DFT results

CCSD(T)//ωB97X-D3(BJ) run on gas-phase dissociative electron attachment e⁻ + Al(vinyl) → Al + C2H3⁻ (remark: not checked against measurements) finished: thermochemical threshold energy at 0 K = 2.75 eV
optB88-vdW//rev-vdW-DF2 run on reaction Ir(EtCp)* → Ir(cyclo[C(CHCH3)CHCHCHCH])* + H* on Ir(111) (remark: this method puts whole depositions too far uphill) finished: reaction energy (each species adsorbed separately) = 0.23 eV
harmonic transition-state theory on optB88-vdW//rev-vdW-DF2 run on surface reaction Al(CH2CHCH2)(CH3)2_ads → Al(CH3)2_ads + CH2CHCH2_ads at the Al/Co-terminated (110) surface of CoAl (remark: the same calculation in rev-vdW-DF2 missed its lab check on barriers; a bond is so stretched that an adsorbate may be little more than its pieces; only an estimate, as no saddle converged) finished: log10 of the forward rate constant in s⁻¹ (200 °C) = 12.7, log10 of the forward rate constant in s⁻¹ (300 °C) = 12.8, log10 of the forward rate constant in s⁻¹ (400 °C) = 12.9
r²SCAN on HSE06 geometries run on diamond (carbon), substitutional F, charge 0, spin 3/2, about C3v symmetry, nucleus: C with 4 C at 1.48 to 1.56 Å, 1.48 Å from the atom with the most spin, mean of 6 alike (remark: a state with opposed spins is lower; not HSE06's ground state) finished: net spin on the atom (in its Voronoi cell) = -0.010 electrons
PBEsol on rescaled r²SCAN geometries run on Cu (Fm-3m), Mg-Cl pair (Mg on Cu's site and Cl on Cu's site), 108-site supercell (remark: the same calculation in r2SCAN missed its lab check on indium's pairs in Cu and Ag) finished: binding energy (of the most stable configuration found, positive if they attract) = 0.216 eV
r²SCAN ΔSCF on r²SCAN+rVV10 geometries run on hydroxylated m-HfO2(-111) with terminal and bridging OH coverages of 2.3 and 2.3 nm⁻², C atom (bonded to 2 C and S) of intact adsorbed PhSH, coverage 0.76 per nm² (remark: not checked against measurements) finished: core-level C 1s binding-energy shift (relative to C bonded to 2 C and S in gaseous PhSH) = -0.76 eV, initial-state part of the C 1s shift (relative to C bonded to 2 C and S in gaseous PhSH) = 0.37 eV, final-state (screening) part of the C 1s shift (relative to C bonded to 2 C and S in gaseous PhSH) = -1.13 eV
DFT (r2SCAN) run on monoclinic gallium oxide, As-on-O substitution, on the O site with 3 Ga neighbours at a mean 1.91 Å, net spin 1 μB at charge 0 and 0 μB at charge -1 (remark: one charge is never the lowest (negative U); such barriers missed their lab check, and real ones can be far lower) finished: classical capture barrier from the configuration-coordinate curves (electron capture at charge 0) = 0.00 eV, Marcus capture barrier (electron capture at charge 0) = 0.00 eV
r²SCAN on HSE06 geometries run on 4H-silicon carbide (P63mc), N in an interstitial position, 4H polytype, charge 0, spin 1/2, about Cs symmetry finished: net spin on all the C atoms = 0.82 electrons, net spin on all the N atoms = 0.07 electrons, net spin on all the Si atoms = 0.11 electrons
RPBE + dilute-defect thermodynamics run on pentatungsten trisilicide (I4/mcm), Si interstitial, in an open site, not as a dumbbell, lowest such form found (remark: not checked against measurements) finished: effective (Arrhenius) formation energy at 300 °C (stoichiometric crystal) = 5.08 eV, effective (Arrhenius) formation energy at 300 °C (0.2 at.% excess Si) = 4.49 eV, effective (Arrhenius) formation energy at 300 °C (0.2 at.% excess W) = 5.30 eV
hybrid DFT (HSE06) run on amorphous InGaZnO4 with one O atom replaced by N, at an O site originally bonded to In at 2.06 Å, Zn at 2.16 Å, In at 2.21 Å, In at 2.24 Å, Fermi level at the conduction band minimum, against ½N2 and ½O2 (remark: a learned potential made the glass; not checked against measurements, and a related check on crystals missed; one site in one model) finished: formation energy (charge +1) = 6.39 eV
harmonic transition-state theory on rev-vdW-DF2 run on decomposition of surface-bound NH2N to surface-bound NHN and hydrogen adatom on Ni(111) (remark: this method missed its lab check on barriers) finished: log10 of the forward rate constant in s⁻¹ (200 °C) = 1.9, log10 of the forward rate constant in s⁻¹ (300 °C) = 3.7, log10 of the forward rate constant in s⁻¹ (400 °C) = 5.1, log10 of the backward rate constant in s⁻¹ (300 °C, per site at unit coverages) = 3.8
hybrid DFT (HSE06) run on ordered In0.125Al0.875N (Cm), Zn-on-In substitution, an ordered alloy (remark: a charge may not be stable; a lower state may be missing; not checked against measurements) finished: emission width at 300 K (electron capture at charge 0) = 0.53 eV
HSE06 + Boltzmann transport with a constant mean free path run on γ-SrRh2As2, r2SCAN structure (remark: the same calculation in r2SCAN missed its lab check; the mean Hall coefficient's sign depends on the scattering that is assumed) finished: ordinary weak-field Hall coefficient at 295 K (negative if electron-like) (field along a) = 1.73 ×10⁻¹⁰ m³/C, ordinary weak-field Hall coefficient at 295 K (negative if electron-like) (field along c) = -1.11 ×10⁻¹⁰ m³/C, ordinary weak-field Hall coefficient at 295 K (negative if electron-like) (averaged over directions) = 0.784 ×10⁻¹⁰ m³/C
PBE0-D3(BJ)/SMD//B3LYP-D4 run on oxidation of the Ge–H bond in GeF3-H by H2O2 in aqueous solution, 3 further explicit waters, etchant at 1 mol/L, multistep oxidation (remark: this method missed its lab check) finished: Gibbs energy of the reactant complex relative to the separated reactants (25 °C) = 32.9 kJ/mol, Gibbs energy of the first transition state relative to the separated reactants (2 Ge-O bonds form, 25 °C) = 52.5 kJ/mol, Gibbs energy of the first intermediate relative to the separated reactants (adduct, 25 °C) = 16.3 kJ/mol, Gibbs energy of the second intermediate relative to the separated reactants (adduct, 25 °C) = 39.7 kJ/mol, Gibbs energy of the third transition state relative to the separated reactants (H-O forms, Ge-H breaks and O-O breaks, 25 °C) = 100.5 kJ/mol, Gibbs energy of the product complex relative to the separated reactants (25 °C) = -375.3 kJ/mol
DFT (r2SCAN) run on monoclinic (P21/c) ZrO2 with K on 6.25% of the cation sites and compensating vacancies on 4.69% of the O sites, stress-free, one quasi-random Zr30K2O61 cell (remark: not checked against measurements) finished: mean optical permittivity = 4.69
rev-vdW-DF2 run on an adlayer of CO on W(110), 1.14 nm² cell (remark: at best metastable in rev-vdW-DF2; a forced packing, past saturation) finished: mean adsorption energy per adsorbate (negative if bound) (18.4 per nm²) = -0.89 eV
DFT (r2SCAN) run on β-silicon nitride, Sn-on-Si substitution, in its lowest form at each charge (remark: not checked against measurements) finished: transition level above valence band (0/-2) = 3.54 eV, pressure coefficient of the transition level's height above the valence band (0/-2) = -4 meV/GPa, pressure coefficient of the transition level's depth below the conduction band (0/-2) = 18 meV/GPa
optB88-vdW//rev-vdW-DF2 run on surface reaction CHCHCHC_ads → C2H2_ads + CHC_ads at the Al/Rh-terminated (110) surface of RhAl (remark: the same calculation in rev-vdW-DF2 missed its lab check; a much lower path may exist) finished: activation barrier from the adsorbed reactant = 1.43 eV
r²SCAN-D4//ωB97X-D3(BJ) run on gaseous Mo(OHCH2O)(OH)F2 (remark: the singlet is spin-contaminated, so the true gap may be twice this) finished: energy of the singlet relative to the triplet = 42.9 kJ/mol
DFT (r2SCAN) run on α-quartz silica, C in an interstitial position, in its lowest form at each charge (remark: not checked against measurements) finished: lowest principal value of the elastic dipole (positive if it expands the crystal) (charge 0) = 0.7 eV, middle principal value of the elastic dipole (positive if it expands the crystal) (charge 0) = 5.1 eV, highest principal value of the elastic dipole (positive if it expands the crystal) (charge 0) = 7.8 eV
PBE0-D3(BJ)//ωB97X-D3(BJ) run on gas-phase dissociative electron attachment e⁻ + NiF(dmap) → Ni(dmap)⁻ + F, dmap: 1-dimethylamino-2-propoxo (remark: not checked against measurements; a ground state's spin is unsure) finished: thermochemical threshold energy at 0 K = 4.88 eV
rev-vdW-DF2 run on Co_Pt point defect in suspended monolayer 1T-PtSe2 finished: most stable charge with Fermi level in mid gap = -1 e
ωB97M-V//r²SCAN+rVV10 run on a-WO3 with 4.1 OH/nm² (W native oxide model), reaction Hacac → acac* + H* (by O-H scission; Hacac = acetylacetone (enol)), 1.46 nm² cell (remark: r2SCAN+rVV10 missed its lab check on barriers; from a constrained structure, not a true saddle; one patch of a glass that a learned potential made) finished: activation barrier (from the adsorbed state) = 0.91 eV, transition-state energy (relative to the separated reactants) = -0.19 eV
PBEsol ΔSCF on HSE06 geometries run on Al2O3/In-terminated InAs(001), Al atom (bonded to 6 O at 1.82 to 2.11 Å; 3.4 Å into the amorphous Al2O3 from the interface) in a stack (remark: atoms' shifts narrowly missed their lab check; one small model of the interface; the frozen core made Al's shifts 12% off in test molecules) finished: core-level Al 2p binding-energy shift (relative to the mean line inside the amorphous Al2O3) = 0.22 eV, initial-state part of the Al 2p shift (relative to the mean line inside the amorphous Al2O3) = 0.36 eV, final-state (screening) part of the Al 2p shift (relative to the mean line inside the amorphous Al2O3) = -0.14 eV